Computed values

formula & symmetry & method & result \\
\hline
CdI2-type HfSe$_{2}$ & - & PBE+D3(BJ) & mean atomic volume 24.2 Å^3/atom \\
Ga$_{2}$NP & P3m1 & DFT (PBEsol) & a-axis lattice constant 3.503 Å; cell length c 5.841 Å; theoretical density 4.935 g/cm3; avg. NN distance r$_{NN}$ 2.064 Å; minimum first-shell distance around P 2.252 Å; longest P bond length in the first coordination shell 2.355 Å \\